First-principles data

MS-B86bl predicts that Ru3V2Y (space group P4/mmm) (on the lattice of YNb2Ru3) has a density of states N(E) averaged over approximately EF ± 0.2 eV of 0.856 states/eV per atom.